the aqueous equilibrium [Ru(NO3)(H2O)5]⁺ + NO3⁻ ⇌ [Ru(NO3)2(H2O)4] + H2O, ligand, in any protonation state: nitrate; r2SCAN-D4/SMD//B3LYP-D4 with 12 explicit outer waters (remark: the same calculation in ωB97M-V/SMD missed its lab check; the method's mean absolute error on like measurements is 2.9 log units); lg K for complex formation at 25 °C: 2.2
conversion of aqueous [Sn(C3H4N2)(H2O)3]²⁺ to [Sn(C3H4N2)2(H2O)3]²⁺ by uptake of one C3H4N2, ligand, in any protonation state: pyrazole; ωB97M-V/SMD//B3LYP-D4 with no outer waters (remark: this method missed its lab check; the method's mean absolute error on like measurements is 9.3 log units); lg K for complex formation at 25 °C: -0.1; standard Gibbs energy of reaction (Δ_rG°) at 25 °C: 0.3 kJ mol⁻¹
ligand substitution in aqueous medium according to [Ce(C2H3O2)2(H2O)6]⁺ + C2H3O2⁻ → [Ce(C2H3O2)3(H2O)4] + 2 H2O, ligand, in any protonation state: acetate; r2SCAN-D4/SMD//B3LYP-D4 with no outer waters (remark: the same calculation in ωB97M-V/SMD missed its lab check; the method's mean absolute error on like measurements is 10.1 log units; Ce's f orbital was held fixed, which can move it by several kJ/mol); lg K for complex formation at 25 °C: 5.6